SevenNet-0 (machine-learned potential) predicts that Zr3Pd4Sb2As2 (I-42m) has a formation energy from the elements of -0.7 eV per atom.
r2SCAN predicts that La2Pd5Pt3Al6 (Pm) has a formation energy from the elements of -1.0 eV per atom.
r2SCAN+rVV10 predicts that VCoNi2Si5 (Imm2) has a formation energy from the elements of -0.4 eV per atom.
BEEF-vdW predicts that Zr6N5O (C2/m) (remark: doubtful: it includes the strain energy of another functional's geometry) has a formation energy from the elements of -1.8 eV per atom.
PBEsol predicts that Tl2TcFCl5 (I4mm) has a formation energy from the elements of -1.0 eV per atom.
PBEsol predicts that MgAu2Ga (P63/mmc) has a formation energy from the elements of -0.4 eV per atom.
WC gives TiCu2 (Cmcm) (remark: doubtful: it includes the strain energy of another functional's geometry) a formation energy from the elements of -0.1 eV per atom.
HSE06 predicts that TaTi6Nb5Al12 (I4mm) (remark: doubtful: it includes the strain energy of another functional's geometry) has a formation energy from the elements of -0.4 eV per atom.
LDA gives Ga5N2P2As (Imm2) (remark: doubtful: it includes the strain energy of another functional's geometry) a formation energy from the elements of -0.3 eV per atom.
MACE-MPA-0 (machine-learned potential) gives ZrRuNiIn (F-43m) a formation energy from the elements of -0.4 eV per atom.
PET-OMat-S (machine-learned potential) predicts that Co2Si3Ge (Pn-3m) has a formation energy from the elements of -0.3 eV per atom.
PBEsol gives Ni2PtAg5 (Cmmm) a formation energy from the elements of 0.2 eV per atom.
r2SCAN gives La2CoAg (P2_1/m) a formation energy from the elements of -0.1 eV per atom.
vdW-DF-C09 predicts that melilite-type Sr2MgSi2O7 (remark: doubtful: it includes the strain energy of another functional's geometry) has a formation energy from the elements of -3.2 eV per atom. When it is measured, the formation enthalpy is -921.74 kcal/mol (298 K).
PBEsol predicts that Ti2RuFe2IrZnGa (I2_12_12_1) has a formation energy from the elements of -0.5 eV per atom.
r2SCAN gives Co2AlGe2 (P-3m1) a formation energy from the elements of -0.2 eV per atom.